First-principles data

| compound | space group | method | magnetic moment [μB/atom] |
|---|---|---|---|
| Mg2Mn2Ta2O9 | P-3c1 | HSE06 | 0.0 |
| lead zirconium titanium oxide Pb3Zr2TiO12 | Pc, monoclinic | r²SCAN+rVV10 | 0.0 |
| Li3LaAs2 | P-3m1 | r²SCANh | 0.0 |
| Li2Ba4(O2)5 | P21/c, monoclinic | r²SCAN | 0.0 |